Simulation summary

monoclinic LaAuTe2 in C2/m, No. 12 | RPA@r²SCAN | formation energy -0.97 eV per atom
rhombohedral YZrAs2 in R-3m, No. 166 | TM | formation energy -1.42 eV per atom
monoclinic AgNCO in P21/m, No. 11 | r²SCAN+D3(BJ) | formation energy -0.31 eV per atom; vs experiment: formation enthalpy = -88.3 kJ/mol, or -0.229 eV/atom (298.15 K)
tetragonal NbCoSi2 in P4/nmm, No. 129 | HSE06 | formation energy -0.47 eV per atom
monoclinic Ti3Mo2WB6 in C2, No. 5 | r²SCAN | formation energy -0.85 eV per atom
orthorhombic Hf2W2CN2 in Imm2, No. 44 | r²SCAN+SOC | formation energy -0.71 eV per atom
rhombohedral CsKRbLaI6 in R3, No. 146 | r²SCAN | formation energy -1.89 eV per atom
monoclinic Mg2AgInS4 in Cm, No. 8 | PBEsol | formation energy -0.90 eV per atom
trigonal NbMo3S4Se2Te2 in P3m1, No. 156 | rVV10 | formation energy -0.70 eV per atom
monoclinic PbCd5Se6 in C2/m, No. 12 | r²SCAN+rVV10 | formation energy -0.67 eV per atom
monoclinic Sn2Ge2SSe3 in Pm, No. 6 | rev-vdW-DF2 (remark: doubtful: it includes the strain energy of another functional's geometry) | formation energy -0.38 eV per atom
cubic NbOsAs in F-43m, No. 216 | RPA@r²SCAN | formation energy -0.34 eV per atom
monoclinic Zr3Ti6CN2 in C2/m, No. 12 | LAK (remark: doubtful: it includes the strain energy of another functional's geometry) | formation energy -0.85 eV per atom
tetragonal Zr2Sn in I4/mcm, No. 140 | LDA | formation energy -0.50 eV per atom
rhombohedral Sc2CdO4 in R3m, No. 160 | PBEsol | formation energy -2.80 eV per atom
cubic Cu3AuN in Pm-3m, No. 221 | rev-vdW-DF2 | formation energy 0.15 eV per atom